At the r2SCAN level, Ge solute atom at the [001] symmetric tilt Σ5 (310) grain boundary in face-centred cubic Ir (Ir substitutional site, 0.6 Å off the boundary plane, 1 solute/0.94 nm²) (remark: this method missed its lab check) shows a segregation energy from a substitutional site in bulk Ir (negative if bound) of -0.80 eV.